Calculated properties

Formula & Space group & Case & Theory & DOS near E_F (about ±0.2 eV) [states/eV per atom] \\
\hline
Cu₂GeP₂ & I4̄2d & keeping the Cu₂SiP₂ lattice & mBEEF & 0.035 \\
ordered Y₂Si₀.₅Ge₀.₅Se & Cmmm & - & PBEsol & 0.202 \\